DFT results

Sc2HfZrTi4Sb4 [#38] by PET-OMat-S (machine-learned potential) => bulk modulus 103 GPa
BeCd2HgTe4 [#121] by GAM => bulk modulus 32 GPa
Al2SnSe [#122] by PET-MAD-S 1.6 (machine-learned potential) => bulk modulus 51 GPa
Ti2Nb2VN5 [P3m1] by PET-OMAD-S (machine-learned potential) => bulk modulus 282 GPa